Crystal & Space group & Theory & Result \\
\hline
W2AlSi & P4mm & r2SCAN & 450 nm reflectance 52 %; 550 nm reflectance 50 %; 633 nm reflectance 51 %; 650 nm reflectance 51 % \\
sodium gadolinium tetrafluoride (NaGdF4) & I41/amd & r2SCAN & effective density of states in the valence band at 300 K 8.3e+19 cm^-3; energy offset ΔE to the next same-spin valence band 0.09 eV; absolute energy difference between the majority- and minority-spin VBMs 0.52 eV \\